Computed values

We ran r²SCAN on chalcopyrite ZnGeSb2 [I-42d] (remark: without spin-orbit coupling) and found that its theoretical bandgap is 0.15 eV. We ran HSE on rhombohedral magnesium orthotellurate [R-3] and found that its theoretical bandgap is 5.10 eV. We ran r²SCAN+rVV10 on orthorhombic Bi3 Ga1 Se6 [Pnma] and found that its theoretical bandgap is 1.18 eV. When hexagonal Al1 B8 Zr3 [P6/mmm] is calculated with r²SCAN, the theoretical bandgap is 0.00 eV.